First-principles data

Sc<sub>4</sub>ZnCd<sub>3</sub>Sn<sub>4</sub> (Imm2)
functional: PET-MAD-S 1.6 (machine-learned potential)
remark: doubtful: the cell and its end members may not have kept one structure
energy of mixing from ScZnSn and ScCdSn in the P63/mmc structure: 9.768 meV/atom